Simulation summary

macedonite (lead(II) titanate), -2.4% biaxial strain parallel to (001) by GGA-PBEsol (remark: doubtful) => mean phonon thermal conductivity κph at a temperature of 300 K 5.441 W m⁻¹ K⁻¹, lattice thermal conductivity κ⊥ (normal to c) at 300 K 6.453 W m⁻¹ K⁻¹, κL,c(300 K) 3.418 W m⁻¹ K⁻¹, mean phonon thermal conductivity κph at 300 K, excluding phonon-isotope scattering 5.455 W m⁻¹ K⁻¹ [experiment: unstrained PbTiO3 (P4mm): thermal conductivity 2 W/(m K) (single crystal)]
CdI₂ (cadmium diiodide) (R-3m) by PET-MAD-S 1.6+D3(BJ) (machine-learned potential) => mean phonon thermal conductivity κph at a temperature of 300 K 1.194 W m⁻¹ K⁻¹, lattice thermal conductivity κ⊥ (normal to c) at 300 K 1.512 W m⁻¹ K⁻¹, κL,c(300 K) 0.560 W m⁻¹ K⁻¹, mean phonon thermal conductivity κph at 300 K, excluding phonon-isotope scattering 1.196 W m⁻¹ K⁻¹